Calculated properties

diffusion of the pair of substitutional Cl and a vacancy on N sites along the (11-22) twin boundary in WC-type TaN was studied in RPBE (remark: not checked against measurements; not relaxed in its magnetic state), where its migration barrier along the easiest direction, referenced to bulk equals -0.68 eV and its migration barrier in the easiest direction minus the bulk's, plus the segregation energy equals -5.54 eV.

Within rev-vdW-DF2, the reaction NH3* → NH2* + H* on Ru(0001) precovered with 1.3 cod per nm² (1.59 nm² cell, cod: 1,5-cyclooctadiene) is found to have a nitrogen-hydrogen distance in the activated complex (bond being broken) of 1.54 Å, an imaginary frequency of the transition state (magnitude, rigid slab) of 1155 cm-1, a q_Bader(ads) at the TS of -0.30 e and a zero-point energy correction to the forward activation energy of -0.25 eV.

Within r2SCAN on HSE06 geometries, the La_Al–Ge_Al complex in alpha-Al2O3 (space group R-3c, no. 167) (charge +2, spin 1/2, about C1 symmetry, nucleus: O with 4 Al at 1.86 to 1.98 Å, 2.57 Å from the atom with the most spin) is found to have a nuclear quadrupole coupling constant of ¹⁷O of 1.91 MHz and a Voronoi spin population of the atom of 0.037 electrons.

Sc diffusing by the vacancy mechanism in AuAl2 intermetallic (space group Fm-3m, no. 225) (on the Al sublattice, in a pair with one Al vacancy) was studied in r²SCAN, where its Bader charge of Sc in the lowest-energy configuration equals 1.63 e, its local magnetic moment on Sc in the most stable configuration equals 0 Bohr magnetons, its relaxation volume in the lowest-energy state equals 4.1 Å³, its shortest Sc–Au interatomic distance in the most stable configuration equals 2.65 Å and its shortest Sc–Al interatomic distance in the most stable configuration equals 3.02 Å.